{"formula": "Pt8In2P", "sg": "Cmmm, orthorhombic", "case": "Ag substituting for In (Ag_In), sublattice concentration 1/6", "xc": "DFT (r2SCAN)", "lattice constant a [Å]": 5.602, "lattice constant b [Å]": 5.604, "lattice constant c [Å]": 11.12, "mean distance from the doped site to its 12 nearest neighbours [Å]": 2.845, "change in volume per atom [%]": -0.325}
{"formula": "ScAu2Al", "sg": "Fm-3m, cubic", "case": "Cd substituting for Al (Cd_Al), sublattice concentration 1/8", "xc": "DFT (r2SCAN)", "lattice constant a [Å]": 6.567, "mean distance from the doped site to its 8 nearest neighbours [Å]": 2.938, "change in volume per atom [%]": 0.865}
{"formula": "AuAl", "sg": "Pnma, orthorhombic", "case": "Ag substituting for Au (Ag_Au), doped with 25% silver", "xc": "DFT (r2SCAN)", "remark": "doubtful: the cells may differ in a second way, such as a distortion that only some of them made, so their differences needn't come from the stated change", "lattice constant a [Å]": 6.452, "lattice constant b [Å]": 3.261, "lattice constant c [Å]": 6.487, "mean distance from the doped site to its 10 nearest neighbours [Å]": 2.831, "change in volume per atom [%]": -1.219}
{"formula": "Pb5SSe4", "sg": "I4/m, tetragonal", "case": "Sb substituting for Pb (Sb_Pb) (next to 2 S and 4 Se), sublattice concentration 1/15", "xc": "DFT (PBEsol)", "lattice constant a [Å]": 9.560, "lattice constant c [Å]": 6.079, "mean distance from the doped site to its 6 nearest neighbours [Å]": 2.906, "change in volume per atom [%]": -0.289}
{"formula": "Ba2LaTaO6", "sg": "C2/m, monoclinic", "case": "Rb substituting for Ba (Rb_Ba), doped with 12.5% rubidium", "xc": "DFT (r2SCAN)", "lattice constant a [Å]": 10.56, "lattice constant b [Å]": 6.108, "lattice constant c [Å]": 6.170, "mean distance from the doped site to its 5 nearest neighbours [Å]": 2.975, "change in volume per atom [%]": 0.456}
{"formula": "Cd6S5Se", "sg": "R3, rhombohedral", "case": "In substituting for Cd (In_Cd) (site 1 of 4), sublattice concentration 1/12", "xc": "DFT (r2SCAN)", "lattice constant a [Å]": 7.293, "lattice constant c [Å]": 20.60, "mean distance from the doped site to its 4 nearest neighbours [Å]": 2.590, "change in volume per atom [%]": 1.569}
{"formula": "platinum ditelluride", "sg": "P-3m1, trigonal", "xc": "DFT (PBEsol)", "lattice constant a [Å]": 4.046, "lattice constant c [Å]": 5.148, "experiment": "a = 4.01, c = 5.2 Å (CdI2 type (C6))"}
{"formula": "SrAgO2", "sg": "C2/m, monoclinic", "case": "Au substituting for Ag (Au_Ag) (10-fold site), sublattice concentration 1/6", "xc": "DFT (r2SCAN)", "lattice constant a [Å]": 7.168, "lattice constant b [Å]": 9.628, "lattice constant c [Å]": 3.589, "mean distance from the doped site to its 2 nearest neighbours [Å]": 2.022, "change in volume per atom [%]": 0.469}